| compound | symmetry | method | result |
|---|---|---|---|
| NaMgP | P63mc | HSEsol | theoretical direct gap E_g,dir 1.463 eV |
| BaAl2HfO6 | R32 | MACE-MPA-0+D3(BJ) (machine-learned potential) | V/N 11 Å^3/atom |